Computed values

When ordered InAs₀.₅Sb₀.₅ (space group P4̄m2, no. 115) is calculated with r2SCAN meta-GGA, the heat of formation is -0.29 eV per atom.